Formula; Symmetry; Case; Theory; Remark; Result
In3Ag2 (100) surface; P4/mbm; film thickness 11.2 Å; mBEEF; -; DOS within ~0.2 eV of EF 0.361 states/eV per atom
Sc5Sb4Se (010) surface; Immm; film thickness 8.6 Å; DFT (PBEsol); -; calculated band gap 0.00 eV
Al2Ga2NP3; R3m; neutral N vacancy (V_N), relative to the pure elements, supercell of 32 atoms; DFT (PBEsol); -; ΔEf 2.33 eV
Zr5Te6; P-3m1; -; AM05; doubtful: it includes the strain energy of another functional's geometry; heat of formation -0.93 eV/atom